DFT results

1. ordered Na0.5Li0.5TaO2 (P-3m1): DFT (PBEsol) V/N 10.1 A^3/atom
2. BN (boron nitride), 2D sheet, +2.4% uniaxial strain along the shortest lattice vector: DFT-LDA ionisation energy 6.12 eV
3. FePtNi (Imm2): DFT (PBE) heat of formation -0.16 eV atom⁻¹
4. Sr2HfNbO6 (P4/mmm): PET-OMat-S (machine-learned potential) V/N 14.0 A^3/atom
5. BaLi9Co2 (P6/mmm): DFT (PBEsol) volumetric mass density 2.390 g/cc, avg. NN distance rNN 2.622 Å, length of lattice vector a 9.297 Å, c 2.949 Å, mean distance d_avg of the 2 nearest atoms from the Ba site 2.949 Å
6. Ni2In-type dicobalt germanide, at p = 20 GPa: DFT (PBEsol) V/N 10.3 A^3/atom
7. Sr2CaF6 (Immm), at p = 5 GPa: PBE+D4 me* 0.53 m_0
8. ordered Hf0.25Zr0.75O2 (Amm2): DFT-LDA (remark: doubtful: it includes the strain energy of another functional's geometry) heat of formation -3.96 eV atom⁻¹
9. TaTiSiGe (Pm): PET-OMat-S (machine-learned potential) heat of formation -0.46 eV atom⁻¹
10. AuCuSn8 (C222), [100] axis strained uniaxially by +1%: optB88-vdW calculated E_gap 0.00 eV
11. CdSiSe2 (P-6m2), constrained to the CdSiS2 lattice: rSCAN density of states within about 0.2 eV of the Fermi energy 0.280 states/eV per atom
12. SnPdS2 (Imma): DFT (r2SCAN) volumetric mass density 5.484 g/cc, avg. NN distance rNN 2.429 Å, length of lattice vector a 6.346 Å, lattice constant b 11.36 Å, c 4.858 Å, mean distance d_avg of the 4 nearest atoms from the Sn site 2.727 Å